PBEsol+D3(BJ) gives Ga2Al3PBi4 (R3m) a calculated bandgap energy of 0.0 eV.
HSE06 predicts that Cd$_{4}$K$_{2}$Cs$_{2}$AsP$_{3}$ (Cm, #8) (at 2 GPa) has an a-axis lattice constant of 22.15 Å, a b lattice parameter of 4.406 Å, a cell length c of 7.631 Å, a ρ$_{calc}$ of 4.567 g cm⁻³, an avg. NN distance r$_{NN}$ of 2.892 Å and a minimum distance from Cd to its nearest neighbors of 2.497 Å.
PBEsol gives GaAl2P2Sb (Imm2) a CBM effective mass of 0.17 m0.
evGW0@PBEsol predicts that RbI2 (I4/mmm) has a calculated bandgap energy of 4.0 eV.
WC gives InBN$_{2}$ (P$\bar{4}$m2, #115) a m$_{h}$* (harmonic average over directions) of 0.289 m0.
OFR2 predicts that IrSiGe (Pmn21) has a formation energy from the elements of -0.3 eV/atom.
vdW-DF-cx predicts that InTlSr$_{2}$Br$_{6}$ (R3, #146) has a formation energy from the elements of -1.9 eV/atom.
LDA gives SiGe$_{5}$O$_{12}$ (P1, #1) (remark: doubtful: it includes the strain energy of another functional's geometry) a ΔE$_{mix}$ vs. C2/c SiO$_{2}$ and C2/c GeO$_{2}$ of 7.066 meV per atom.
HSE06 gives Zn$_{4}$BeSe$_{4}$Te (Cm, #8) a calculated bandgap energy of 2.3 eV.
r2SCAN+SOC predicts that Rh2In3 (P-3m1) has a mean density of states in a window of roughly ±0.2 eV centred on E$_{F}$ of 0.617 states/eV per atom.
PET-OMAD-S (machine-learned potential) gives MoTa$_{2}$Si$_{2}$ (P4/mbm, #127) a mean atomic volume of 15 Å³ per atom.
AM05 gives Ti3CrN4 (Pm-3m) (remark: doubtful: it includes the strain energy of another functional's geometry) a ΔE$_{mix}$ vs. Fm$\bar{3}$m TiN and Fm$\bar{3}$m CrN of -27.37 meV per atom.